Compound; Symmetry; Case; Theory; Remark; Result
orthorhombic Y3Ge5Br; Pmmn; (001) face; DFT (PBEsol); -; surface energy 0.11 J/m2
RbSb; P21/c; -; DD-RSH-CAM with spin-orbit coupling; -; computed excess of the least direct gap over the band gap by DD-RSH-CAM 0.03 eV
orthorhombic ordered W0.5Mo0.5SeS; Pmma; -; the study of doping limits (r2SCAN+rVV10, against HSE06's band edges); -; n-type doping limit below the conduction-band bottom -1.17 eV
trigonal PbSn3O8; P-3m1; -; r2SCAN+rVV10; -; "shear modulus 38 GPa; Young's modulus 97 GPa"
monoclinic MnCoGe2; P21; -; DFT (r2SCAN); -; volume 13.0 Å³/atom
RuIrTe4; P21/c; -; DFT (r2SCAN); -; magnetic moment 0.00 μB/atom
monoclinic Ca3Sc4O9; C2/m; -; DFT (r2SCAN); -; electronic permittivity by r2SCAN 4.09
orthorhombic YNiSn3; Cmmm; (110) face; RPBE; -; "adsorption energy of H by RPBE -0.06 eV; adsorption energy of CH3 by RPBE 0.72 eV; adsorption energy of H less that of CH3 by RPBE -0.78 eV"
LiCu2BeAlTe4; Pnma; -; DFT (r2SCAN); -; "shear modulus 25 GPa; Young's modulus 64 GPa"
monoclinic LiZnBeAlS4; Pc; -; DFT (r2SCAN); -; "density 2.70 g/cm³; energy above competing phases 19 meV/atom; cohesive energy 4.04 eV/atom"
tetragonal BaNd2Co2Si2; I4/mmm; -; r2SCAN+rVV10, with faces that a learned potential relaxed and DFT didn't; -; formation energy of a 5 nm particle, from slabs that a learned potential relaxed and DFT didn't -0.333 eV per atom
TiZnSb; P4/nmm; -; DFT (r2SCAN); the magnetic order is undecided; magnetic moment 0.11 μB/atom